Q: What does r2SCANh give for BeHg3S2Se2 in Fmm2 (+2% biaxial strain in the (001) plane)?
A: The theoretical minimum direct band gap is 1.098 eV, the strain energy is 3.550 meV atom⁻¹ and the average in-plane stress (tensile positive) is 1.171 GPa.

Task: estimate the B3PW91 result for La4O4STe in Cmmm (+0.8% biaxial strain in the (100) plane).
Answer: theoretical minimum direct band gap 3.771 eV